Calculations on NbNiGe (space group Pnma) with PET-MAD-S 1.6 (machine-learned potential) yield a volume of 14.2 A^3/atom. Calculations on Ti₃Ni₄Si₄ (space group Immm) with DFT (PBEsol) yield a volume of 12.7 A^3/atom. With r2SCAN meta-GGA, we obtain for MgCu₅ (space group C2/m) a volume of 12.4 A^3/atom. With DFT (PBEsol), we obtain for Ni₂SeTe₂ (space group P1̄) a volume of 19.6 A^3/atom.